| compound | space group | system | functional | remark | EA [eV] |
|---|---|---|---|---|---|
| Mo3S5Te | Cm | atomically thin sheet, 2-layer-thick film | r2SCAN+D3(BJ) | doubtful | 3.83 |
| yttrium monoaluminate (YAlO3) | Pmc2_1 | (010) surface plane, slab thickness = 11.3 Å | vdW-DF | - | 2.32 |
| BaCaS2 | P63/mmc | (11-20) surface, 6.2 Å film | PBEsol | - | 1.91 |
| BiKSTe (11-20) surface | R3m | slab thickness = 8.6 Å | SG4 | - | 2.59 |